First-principles data

Formula & System & Functional & Remark & log10[k(250 °C)/s⁻¹] for the adsorbed precursor state reacting \\
\hline
methylated amorphous SiO$_{2}$ as a model for SiOCH, with 2.8 Si–CH$_{3}$ nm⁻² and 1.4 OH nm⁻² & reaction O-[C3H9Si]* + Hf(NMe2)4 → O-Hf(NMe2)3* + [C3H9Si]NMe2 (Hf(NMe2)4 = tetrakis(dimethylamido)hafnium) at a full inhibitor layer of (dimethylamino)trimethylsilane (bound by SiMe3(NMe2) + H* → SiC3H9* + C2H7N; 0.7 per nm²), at a gas pressure of 10 Pa, in a 1.45 nm² simulation cell & transition-state theory on ωB97M-V//r2SCAN+rVV10 & not checked against measurements; an unconfirmed saddle; one patch of a glass that a learned potential made; the slab may have a lower form; with estimated vibrations & -3.0 \\